First-principles data

rev-vdW-DF2 run on dissociation step *NH2NH → *NH2 + *NH on the (0001) facet of Ru (remark: this method missed its lab check) finished: activation barrier from the adsorbed reactant = 0.58 eV
RPBE run on Cu (copper) in Fm-3m, Cu-vacancy-assisted migration of Cu-site Pd, path: the lowest for long-range travel (remark: a rival form or path lies close; the same calculation in PBEsol missed its lab check) finished: lowest principal value of the saddle's elastic dipole less the ground state's orientation average (positive if it expands the crystal) = -2.7 eV, middle principal value of the saddle's elastic dipole less the ground state's orientation average (positive if it expands the crystal) = 0.7 eV, highest principal value of the saddle's elastic dipole less the ground state's orientation average (positive if it expands the crystal) = 4.9 eV
r2SCAN-D4/SMD//B3LYP-D4 run on cleavage of the Si-N bond in Si(NH2)2F-NHSiH3 (Si3N4 cluster model) by aqueous HF in the presence of HCl, associative mechanism, 3 additional explicit waters, preformed etchant complex at 1 mol/L (remark: this method missed its lab check) finished: Gibbs energy of the third intermediate relative to the separated reactants (adduct, 25 °C) = -71.2 kJ/mol, Gibbs energy of the fourth transition state relative to the separated reactants (2 H transfers, 25 °C) = -66.6 kJ/mol, Gibbs energy of the fourth intermediate relative to the separated reactants (adduct, 25 °C) = -143.5 kJ/mol, Gibbs energy of the fifth transition state relative to the separated reactants (Si-N breaks, 25 °C) = -113.6 kJ/mol, Gibbs energy of the product complex relative to the separated reactants (25 °C) = -129.0 kJ/mol
r2SCAN molecular dynamics run on single MoS2 sheet, one impact of a neutral 5 eV H atom, incident along the normal, aimed at a point 0.1 Å from the highest Mo atom, on a line that passes 1.77 Å from S at the top and 1.80 Å from S at the top, slab at 0 K, depths below the host's highest atom, negative above it (remark: one trajectory, not a mean) finished: gain in potential energy (at 65.2 fs) = 0.17 eV
harmonic transition-state theory on r2SCAN+rVV10//rev-vdW-DF2 run on hydrogen transfer from adsorbed SiH3N(CH3)2 to the Si-terminated (10-11) surface of hexagonal MoSi2 to form adsorbed SiH2N(CH3)2 (remark: the same calculation in rev-vdW-DF2 missed its lab check on barriers) finished: log10 of the forward rate constant in s⁻¹ (200 °C) = 6.9, log10 of the forward rate constant in s⁻¹ (300 °C) = 7.6, log10 of the forward rate constant in s⁻¹ (400 °C) = 8.2, log10 of the reaction probability per collision from the gas (300 °C) = -3.8
DFT (LDA) run on monolayer MoS2 sandwiched between two WS2 monolayers in AbA BcB CaC registry (lettered from the bottom), stacking notation starts at the bottom, capitals mark anions, common in-plane lattice imposed on the layers (remark: not checked against measurements; the LDA lacks long-range dispersion) finished: interlayer binding energy (per interface) = 12.47 meV/Å²
PBEsol on HSE06 geometries run on rutile GeO2 in P42/mnm, Al on Ge's site, charge 0, spin 1/2, about Cs symmetry, nucleus: O with 1 Al at 1.97 Å and 2 Ge at 1.98 to 2.02 Å, with the most spin finished: isotropic ¹⁷O hyperfine coupling a = -14.0 MHz, axial ¹⁷O hyperfine coupling b (A∥ = a + 2b) = -48.2 MHz, quadrupole coupling eQVzz/h of ¹⁷O = -0.03 MHz, net spin on the atom (in its Voronoi cell) = 0.324 electrons
PBEsol + transition-state theory with r2SCAN vibrations run on ZrSi (zirconium monosilicide) in Cmcm, vacancy on the Zr sublattice (V_Zr) (remark: the same calculation in r2SCAN missed its lab check on diffusion in compounds; a lower path may exist) finished: log10 of the defect's own diffusion coefficient in cm²/s at 300 °C (along a) = -30.7
ωB97X-D3(BJ) run on gaseous SiFClBrI, name: bromochlorofluoroiodosilane finished: zero-point energy = 0.202 eV, lowest harmonic wavenumber = 97 cm-1, highest harmonic wavenumber = 927 cm-1
PBEsol on r2SCAN+rVV10 geometries run on two Sc atoms substituting for Al, paired, at the 180° domain wall on (21-30) in wurtzite AlN, IDB* model, kink interval 2½ cells, step mechanism: kink motion, charge: 0, sites: (0.333, 0.667, 0) and (-0.667, -0.333, 0) in nonpolar parent cell coordinates, wall area per defect: 82 Å² (remark: not checked against measurements) finished: highest overall climb for the wall to pass the defect (easier direction) = 1.016 eV, highest overall climb for the wall to pass the defect (harder direction) = 1.023 eV, barrier for the same area of wall without the defect = 0.940 eV
DFT-r2SCAN run on magnesium-doped tetragonal ZrO2 (space group P42/nmc) with Mg on 3.12% of its cation sites and compensating vacancies on 1.56% of its O sites, Zr31MgO63 SQS supercell, one configuration, matched to the polar phase's (001) plane at -3% biaxial strain, own lowest-energy orientation (remark: not checked against measurements) finished: shortest edge of the pseudocubic cell = 4.918 Å, middle edge of the pseudocubic cell = 5.119 Å, longest edge of the pseudocubic cell = 5.253 Å
detailed balance with unit sticking on optB88-vdW//rev-vdW-DF2 run on Al(CH3)Cl2 adsorbed on Al-terminated θ-CuAl2(001) (remark: the same calculation in rev-vdW-DF2 missed its lab check on binding energies) finished: log10 of the desorption rate constant in s⁻¹ (200 °C) = -0.7, log10 of the desorption rate constant in s⁻¹ (300 °C) = 2.4, log10 of the desorption rate constant in s⁻¹ (400 °C) = 4.5
HSE06 (partly with r2SCAN force constants) + T-matrix and Boltzmann transport run on zincite (zinc monoxide), Se on the O site (Se_O), isotropic average, with 1e20 neutral defects per cm³ (remark: the same calculation in r2SCAN missed its lab check) finished: reduction of the lattice thermal conductivity at 300 K = 35 %, added thermal resistivity at 300 K = 10 m K/kW
rev-vdW-DF2 run on clean monoclinic HfO2(-111) surface, band of the symmetric N-C stretch of CH3 bonded to N (mixed with the rock of CH3 bonded to N; one mode per cell) at the reacting site after the step SiMe3(NMe2) → SiMe3* + NMe2*, in-plane cell area of 1.3 nm² (remark: such values missed their lab check in r2SCAN+rVV10; the product may have lower forms) finished: harmonic wavenumber = 857 cm-1
HSE06 on r2SCAN geometries run on amorphous InGaZnO_x (In/Ga/Zn molar ratio 1/2/1), O atom (bonded to 2 Ga and 1 Zn; to 1 In and 2 Ga without the defect; 3.81 Å from the defect) at an O vacancy (charge +2; the missing O was bonded to 2 In and 1 Ga; nearest metals Ga at 2.0 Å, In at 2.0 Å, In at 2.9 Å, In at 3.4 Å and Ga at 3.5 Å) (remark: such values missed their lab check; a learned potential made the glass; includes a lasting rearrangement of the glass) finished: quadrupole coupling C_Q of ¹⁷O = 3.77 MHz
DD-r2SCAN run on beta-Ga2O3 in C2/m, N on O's site next to N on O's site, in its lowest form at each charge (remark: not checked against measurements) finished: lowest principal value of the elastic dipole (positive if it expands the crystal) (charge 0) = -8.5 eV, middle principal value of the elastic dipole (positive if it expands the crystal) (charge 0) = 6.6 eV, highest principal value of the elastic dipole (positive if it expands the crystal) (charge 0) = 8.6 eV
LAK run on LiAg2Al in Fm-3m (remark: not checked against measurements) finished: ballistic conductance per area (across the (001) plane) = 0.856 ×10¹⁵ S/m², ballistic conductance per area (across the (110) plane) = 0.844 ×10¹⁵ S/m², ballistic conductance per area (across the (111) plane) = 0.873 ×10¹⁵ S/m², ballistic conductance per area (mean over all planes) = 0.858 ×10¹⁵ S/m²
r2SCAN+rVV10 run on Ca/Ta co-substituted AlN in the layered hexagonal phase, kept flat, with cation-site fractions of 8.33% and 4.17%, respectively, fully relaxed, single Al42Ca4Ta2N48 SQS finished: mean Bader charge of Al = 2.52 e, mean Bader charge of Ca = 1.39 e, mean Bader charge of Ta = 2.55 e, mean Bader charge of N = -2.42 e
RPBE//rev-vdW-DF2 run on Co(Me-amd) adsorbed on Co/Si-terminated CoSi2(110), Me-amd: N,N'-dimethylacetamidinate (remark: the same calculation in rev-vdW-DF2 missed its lab check) finished: formation energy (against Co(s), CH4(g), NH3(g) and H2(g)) = 3.94 eV
a collision-limit estimate on ωB97M(2)//PBE0-D3(BJ) run on gas-phase reaction ZrCpCl3 → ZrCpCl2 + Cl (remark: not checked against measurements) finished: log10 of an upper bound on the high-pressure rate constant in s⁻¹ (200 °C) = -32.6, log10 of an upper bound on the high-pressure rate constant in s⁻¹ (300 °C) = -23.8, log10 of an upper bound on the high-pressure rate constant in s⁻¹ (400 °C) = -17.6
harmonic transition-state theory on r2SCAN+rVV10//rev-vdW-DF2 run on reaction of adsorbed NH3 with adsorbed F to form adsorbed NH2 and adsorbed HF on the (110) surface of CsCl-structured RuSi terminated by both Ru and Si (remark: the same calculation in rev-vdW-DF2 missed its lab check on barriers) finished: log10 of the forward rate constant in s⁻¹ (200 °C, per site at unit coverages) = -3.3, log10 of the forward rate constant in s⁻¹ (300 °C, per site at unit coverages) = -0.5, log10 of the forward rate constant in s⁻¹ (400 °C, per site at unit coverages) = 1.4, log10 of the backward rate constant in s⁻¹ (300 °C, per site at unit coverages) = 10.4
ωB97M-V/C-PCM//B3LYP-D4 run on F⁻ attack on an Y(OH)F(H2O)-OY(OH)2(H2O) cluster representing Y2O3 with Y–O bond rupture in aqueous medium, 3 additional explicit water molecules, 1 M etchant, pathway in which the metal first binds the incoming group (remark: this method missed its lab check; the change with temperature is unreliable; the metal has fewer neighbors than in many solids, so may react far more easily than its film; the metal may hold too few waters; ωB97M-V's barriers on metals are below measured ones; forms with a further bridge, which can be much lower, were left out) finished: log10 of the Eyring rate per bond in s⁻¹ (80 °C, 1 mol/L of etchant) = 3.3
r2SCAN+rVV10//rev-vdW-DF2 run on MoO2 on the Si-terminated (110) surface of Mo3Si (remark: the same calculation in rev-vdW-DF2 missed its lab check) finished: adsorption energy (negative if bound) = -5.94 eV, formation energy (against Mo(s), H2O(g) and H2(g)) = -1.50 eV
ωB97M-V//ωB97X-D3(BJ) run on electron-induced dipolar dissociation of gaseous C6F12O into F⁻ and rearranged CF3CFC(O)CF(CF3)2⁺, parent molecule: perfluoro(2-methyl-3-pentanone) (remark: not checked against measurements) finished: thermochemical threshold energy at 0 K = 10.59 eV